Computed values

1. CuInP2S6-type monolayer of CuBiP2Se6 in its polar form, polar state with its dipole up, applied field given as D/ε0, vertical, positive upward, ions clamped: LDA (remark: not checked against measurements) out-of-plane electronic polarizability per area over ε0 (slope of the potential step against the field) 5.64 Å
2. B diffusion along the coincidence interface of Ru(0001) with β-Si3N4(0001), 25:3 coincidence cell, rotation angle 30°, Si3N4 strained by 2.6% and 2.6%: PBEsol (remark: the same calculation in r2SCAN missed its lab check; an idealized interface) segregation energy from its most stable site in bulk Ru (negative if bound) -1.78 eV
3. reaction [TaO(H3SiO4)(OH)3(H2O)]⁻(aq) ⇌ [TaO(H2SiO4)(OH)3(H2O)]²⁻(aq) + H⁺(aq), ligand, in any protonation state: silicate: r2SCAN-D4/SMD//B3LYP-D4 with no outer waters and a literature proton hydration energy (remark: the same calculation in ωB97M-V/SMD missed its lab check; the method's mean absolute error on like measurements is 4.0 log units) pKa at 25 °C 13.5
4. amorphous multicomponent oxide with In, Ga and Zn cations in a mole ratio of 3:1:2, Zn atom (bonded to 4 O; 2.97 Å from the defect) at an O vacancy (charge 0; the missing O was bonded to 3 In and 1 Ga; nearest metals In at 1.5 Å, Ga at 1.8 Å, In at 2.3 Å, In at 2.4 Å and Zn at 3.0 Å): r2SCAN (remark: such values missed their lab check; a learned potential made the glass; it may ionize in a larger cell) quadrupole coupling C_Q of ⁶⁷Zn 26.7 MHz, field-gradient asymmetry η 0.56
5. reaction Ni(dmap)2* → Ni(CH3N(CH3)CH2C(CH3)O)(dmap)* + H* on Al/Ni-terminated NiAl(110) precovered with 7.3 CH3 per nm², 1.64 nm² cell, dmap: 1-dimethylamino-2-propoxide: rev-vdW-DF2 (remark: this method missed its lab check on clean surfaces' barriers) activation barrier from the adsorbed reactant 1.39 eV, energy of the transition state relative to the gas-phase reactant 0.59 eV
6. wurtzite GaN [P63mc], O on N's site next to a vacancy of N, net spin 0 μB at charge +2 and 1 μB at charge +1, in a metastable form at charge +2: DD-r2SCAN (remark: the pair isn't bound at some charges) transition level above valence band (+2/+1) 2.64 eV, transition level below conduction band (+2/+1) 1.05 eV
7. ordered Hf0.5Zr0.5O2 [Pc, monoclinic], Si substitutional on Hf next to a Mg substitutional on Hf (Si_Hf–Mg_Hf), polar orthorhombic phase, Hf and Zr in alternate (001) planes, charge -1, spin 1/2, about C1 symmetry, nucleus: Zr with 7 O at 2.10 to 2.22 Å, 2.15 Å from the atom with the most spin: r2SCAN on HSE06 geometries (remark: this charge is never the stable one; the isotropic part is numerically unsure by about 3 MHz; the isotropic part lacks core polarization; in a test radical the isotropic part was over 25% off the all-electron value) isotropic ⁹¹Zr hyperfine coupling a 8.38 MHz
8. bilayer of GaSe-type GaInS2 (S-In-Ga-S from the bottom) on GaSe-type GaInS2 (S-Ga-In-S from the bottom) in AbbA AbbA stacking, stacking order: bottom → top, anions: uppercase: HSE06-D3(BJ) on r2SCAN+rVV10 geometries (remark: not checked against measurements; sensitive to the layer spacing, which this method didn't relax) energy relative to AbbA BccB stacking 103.27 meV per unit cell
9. C54 TiSi2 with Mn substituted on Ti sites at the (131) twin boundary, in place of one titanium atom 1.0 Å off the boundary plane, one impurity atom per 0.73 nm², indexed with a < b < c: r2SCAN (remark: not checked against measurements) segregation energy from a substitutional site in bulk TiSi2 (negative if bound) -0.30 eV
10. amorphous SiO2 surface model (OH coverage = 4.1 nm⁻²), band of the torsion of OH bonded to Si (mixed with the motion of the slab's own bonds; skeletal bend at Si bonded to four O; one mode per cell) at the reacting site before the step O-H* + (O)2Hf(NEtMe)2* → (O)3Hf(NEtMe)* + HNEtMe (earlier: Hf(NEtMe)4 binds at O-H and loses NEtMe as HNEtMe, then the grafted group loses NEtMe as HNEtMe to another O-H), lateral cell size 1.5 nm²: PBEsol (remark: not checked against measurements; one small patch, and a learned potential made the glass; less sure, as it couples to atoms that were held) infrared intensity (per cell, field normal to the surface) 0.9 km/mol
11. Ti2CN [I4_1/amd, tetragonal], Fe diffusing by the vacancy mechanism, ordered alloy, substitutional on the Ti site, paired with a Ti vacancy: optB86b-vdW on r2SCAN geometries (remark: not checked against measurements; activation energies built on it missed their lab check) migration barrier (in all three dimensions) 3.61 eV, top of the highest hop in which the guest moves (above the lowest guest-vacancy pair) 2.26 eV
12. Ge, In-vacancy complex (Vac_Ge–In_Ge), global-minimum configuration found for each charge state: r2SCAN (remark: the spin is unsure) lowest principal value of the elastic dipole (positive if it expands the crystal) (charge -1, Fermi level at the valence band top) -17.1 eV, middle principal value of the elastic dipole (positive if it expands the crystal) (charge -1, Fermi level at the valence band top) -2.1 eV, highest principal value of the elastic dipole (positive if it expands the crystal) (charge -1, Fermi level at the valence band top) -2.1 eV
13. Br-terminated Si(111) with one Br per top-layer Si atom, etch step (*Si)3SiBr + Cl(g) → Si-Cl-Si, with the radical bridging the two atoms whose bond has parted (Cl• breaking the Si-Si back bond), lateral cell area of 1.15 nm²: HSE06-D3(BJ)//r2SCAN+rVV10 with a CCSD(T) cluster correction (remark: this method missed its lab check on barriers; a higher saddle may lie on the way; a lower path may exist; any barrier to the etchant's arrival is left out; semilocal DFT tends to lower or remove radicals' barriers; the saddle covers only a later part of the step; without the halogen atom's spin-orbit coupling) transition-state energy (relative to the separated reactants) 0.92 eV
14. TiN [Fm-3m, cubic], Os interstitial (Os_i): optB86b-vdW on r2SCAN geometries (remark: not checked against measurements) solution energy (against bulk Os) 10.83 eV
15. amorphous InGaZnO4 of low density (5.24 g/cm³), In atom (with a share of the trapped electrons; neighbours O at 2.16, 2.29, 2.30 and 2.50 Å; nearest metal In at 2.84 Å; 1.77 Å from the defect) at an O vacancy holding one H (charge -1; as H on metal; the missing O was bonded to 2 In and 1 Zn; nearest metals In at 1.5 Å, In at 1.8 Å, Zn at 2.1 Å, Ga at 3.3 Å and Zn at 3.5 Å): r2SCAN ΔSCF (remark: not checked against measurements; a learned potential made the glass; it may ionize in a larger cell; metals trap two of the electrons, and in HSE06 such forms are almost never as stable as charge +1; without the cell's charged background, about 0.2 eV higher per unit of positive charge) core-level In 3d binding-energy shift (relative to its element's mean in the defect-free film) -0.25 eV
16. borophosphosilicate glass (Si28B6P4O75, B:P:Si = 3:2:14), reaction P=O + HCl → P(Cl)-OH of one molecule with one P=O bond, one reaction site chosen for a low transition state: 1.45 Å double bond, attacked P 4-fold coordinated by O, doubly bonded O coordinated to 1 P: r2SCAN+rVV10 (remark: not checked against measurements; the glass is a bond-switching model) energy of the molecule beside the bond before it reacts (relative to the free gas and the empty glass) -0.51 eV
17. Ge vacancy defect near the (001) Ge/HfO2 interface, on the Ge side, 7.5 Å from interface 1 (HfO2 on the top (001) face of Ge), site with 4 Ge nearest neighbors: HSE06 (remark: one site in one model; not converged with the cell's size; an unsure charge correction; this method missed its lab check) effective correlation energy U (charge -3) 0.30 eV
18. GaAs, H interstitial next to As on the Ga site (H_i–As_Ga), 0 charge state, S = 1/2, near-C3v symmetry: DD-PBE0 on HSE06 geometries (remark: this charge is never the stable one) net spin on all the As atoms 0.84 electrons, net spin on all the Ga atoms 0.15 electrons, net spin on all the H atoms 0.01 electrons
19. AlN, Ge substitutional on Al next to a Ge substitutional on Al (Ge_Al–Ge_Al), charge -1, spin 1/2, about Cs symmetry, nucleus: N with 3 Al at 1.86 to 1.89 Å and 1 Ge at 2.03 Å, 4.34 Å from the atom with the most spin, mean of 2 alike: r2SCAN on HSE06 geometries (remark: this charge is never the stable one; in a test radical the isotropic part was over 25% off the all-electron value) isotropic ¹⁴N hyperfine coupling a 19.6 MHz, axial ¹⁴N hyperfine coupling b (A∥ = a + 2b) 1.93 MHz
20. 3C-SiC [F-43m], Sb on Si's site next to a vacancy of Si, in the lowest form on its migration path: HSE06 (remark: not checked against measurements) lowest principal value of the elastic dipole (positive if it expands the crystal) (charge 0) -24.5 eV, middle principal value of the elastic dipole (positive if it expands the crystal) (charge 0) 4.7 eV, highest principal value of the elastic dipole (positive if it expands the crystal) (charge 0) 13.4 eV
21. the gas-phase protolysis Sb(N(CH3)2)3 + CH3OH → Sb(N(CH3)2)2(CH3O) + HN(CH3)2: transition-state theory with Eckart tunneling on ωB97M-V//ωB97X-D3(BJ) (remark: this method missed its lab check on rates) log10 of the rate constant in cm³ molecule⁻¹ s⁻¹ (100 °C, high-pressure limit) -16.7, log10 of the rate constant in cm³ molecule⁻¹ s⁻¹ (200 °C, high-pressure limit) -16.3, log10 of the rate constant in cm³ molecule⁻¹ s⁻¹ (300 °C, high-pressure limit) -16.0, log10 of the rate constant in cm³ molecule⁻¹ s⁻¹ (400 °C, high-pressure limit) -15.7
22. protolytic elimination of HCl from WO2ClF + HF to form WO2F2 in the gas phase: transition-state theory with Eckart tunneling on r2SCAN-D4//ωB97X-D3(BJ) (remark: the same calculation in ωB97M-V missed its lab check on rates) log10 of the rate constant in cm³ molecule⁻¹ s⁻¹ (100 °C, high-pressure limit) -15.8, log10 of the rate constant in cm³ molecule⁻¹ s⁻¹ (200 °C, high-pressure limit) -15.4, log10 of the rate constant in cm³ molecule⁻¹ s⁻¹ (300 °C, high-pressure limit) -15.1, log10 of the rate constant in cm³ molecule⁻¹ s⁻¹ (400 °C, high-pressure limit) -14.8
23. solid Fe(C5H7O3)3 (C5H7O3 has SMILES COC(=O)C=C(C)[O-]), molecular solid in P-1, primitive cell of 2 formula units, assumed to pack like the corresponding aluminum compound: rev-vdW-DF2 (remark: this method missed its lab check on differences between like compounds) change in zero-point energy on sublimation -4.9 kJ/mol
24. the gas-phase addition WOF4 + HCOOH → W(HCOO)(OH)F4: PBE0-D3(BJ)//ωB97X-D3(BJ) (remark: not checked against measurements; a species has a lower isomer) reaction enthalpy at 298 K 6.1 kJ/mol